According to r2SCAN meta-GGA, BeGeS3 (No. 4) has a ΔH_f of -0.68 eV atom⁻¹.
At the r²SCAN+U level, chromium rhenium oxide (CrReO4) (No. 12) shows a ΔH_f of -2.05 eV atom⁻¹.
According to r2SCAN meta-GGA, La5NiPb3 intermetallic (No. 193) has a ΔH_f of -0.68 eV atom⁻¹.
At the r²SCAN+rVV10 level, Ca2AsN3 (C2/m) shows a ΔH_f of -0.48 eV atom⁻¹.
At the r²SCAN+rVV10 level, sodium indium sulfide (Na3InS3) (No. 15) shows a ΔH_f of -1.18 eV atom⁻¹.
According to r2SCAN meta-GGA, GdW3C4 (R3m) has a ΔH_f of -0.01 eV atom⁻¹.
At the r2SCAN meta-GGA level, sodium magnesium gallium hydride (NaMgGaH6) (No. 163) shows a ΔH_f of -0.08 eV atom⁻¹.
According to r2SCAN meta-GGA, GdNb2B2H4 (No. 65) has a ΔH_f of -0.56 eV atom⁻¹.
At the r2SCAN meta-GGA level, Li2MnNi4Ga3 intermetallic (No. 166) shows a ΔH_f of -0.29 eV atom⁻¹.
According to r2SCAN meta-GGA, praseodymium osmium silicide (PrOs2Si2) (No. 139) has a ΔH_f of -0.75 eV atom⁻¹.
According to r2SCAN meta-GGA, lanthanum magnesium silicide (LaMg4Si3) (No. 123) has a ΔH_f of -0.37 eV atom⁻¹.
According to r²SCAN+rVV10, cesium magnesium phosphide (CsMgP) (No. 129) has a ΔH_f of -0.81 eV atom⁻¹.
According to r²SCAN+U, SrFeO2F (No. 123) has a ΔH_f of -2.66 eV atom⁻¹.
At the r2SCAN meta-GGA level, zirconium nitride (ZrN) (No. 194) shows a ΔH_f of -1.95 eV atom⁻¹. Experiment gives ZrN (Fm-3m) a formation enthalpy of -87 kcal/mol (298 K).
According to DFT (PBE), Tl2TeI6 (No. 14) has a ΔH_f of -0.39 eV atom⁻¹.
At the optB86b-vdW level, PdTeI4 (No. 14) shows a ΔH_f of -0.08 eV atom⁻¹.
According to DFT (PBE), NpOsPd intermetallic (No. 156) has a ΔH_f of -0.10 eV atom⁻¹.
At the r2SCAN meta-GGA level, PdAu2Bi3 (P6322) shows a ΔH_f of -0.12 eV atom⁻¹.
At the r²SCAN+U level, MgNiO(OH)F (No. 156) shows a ΔH_f of -2.15 eV atom⁻¹.
At the r2SCAN meta-GGA level, GdScMg6 intermetallic (No. 225) shows a ΔH_f of -0.06 eV atom⁻¹.
According to r²SCAN+rVV10, thallium indium tin telluride (TlInSnTe4) (No. 82) has a ΔH_f of -0.28 eV atom⁻¹.
At the r²SCAN+U level, cadmium zinc iron oxide (Cd4ZnFe2O7) (No. 12) shows a ΔH_f of -1.35 eV atom⁻¹.
At the DFT (PBE) level, Li5OBr3 (No. 25) shows a ΔH_f of -1.59 eV atom⁻¹.
According to r²SCAN+U, manganese tungsten fluoride (Mn2WF7) (No. 5) has a ΔH_f of -2.69 eV atom⁻¹.
At the r²SCAN+D4 level, niobium telluride (NbTe2) (No. 164) shows a ΔH_f of -0.55 eV atom⁻¹.
According to r²SCAN+rVV10, BeScNS (No. 186) has a ΔH_f of -1.69 eV atom⁻¹.
At the r2SCAN meta-GGA level, LiMgRhAu (F-43m) shows a ΔH_f of -0.44 eV atom⁻¹.
According to r²SCAN+rVV10, yttrium scandium chloride (YScCl6) (No. 146) has a ΔH_f of -2.59 eV atom⁻¹.
According to r²SCAN+rVV10, mercury gold sulfide (HgAu2S2) (No. 76) has a ΔH_f of -0.09 eV atom⁻¹.
At the r2SCAN meta-GGA level, osmium beryllium silicide (Os4Be2Si3) (No. 65) shows a ΔH_f of -0.37 eV atom⁻¹.
At the r2SCAN meta-GGA level, Au2InBi2 intermetallic (No. 194) (without spin polarization) shows a ΔH_f of -0.03 eV atom⁻¹.
According to r2SCAN meta-GGA, CrVO4-type TiPO4 has a ΔH_f of -2.78 eV atom⁻¹.